First-principles data

## tetragonal yttrium iron boride (YFe₂B₂) (space group I4/mmm), (100) surface plane, slab thickness = 7.2 Å
PBE results
net magnetization: 0.55 μ_B/atom

## chalcopyrite AgInS2 (space group I-42d), (110) surface, 6.2 Å film
HSE06@PBE results
conduction band minimum below the vacuum level: 4.06 eV

## InGa2AlP3Sb (space group Pm)
MACE-MPA-0+D3(BJ) (machine-learned potential) results
atomic volume: 23.4 Å³ per atom

## tetragonal ordered Si₂.₅Ge₀.₅C₂ (space group I4̄), neutral Ge on the Si site (4-fold site), 40-atom supercell
PBE results
mean radial displacement of the defect's first coordination shell (positive outward): 0.083 Å
largest host-atom relaxation distance: 0.083 Å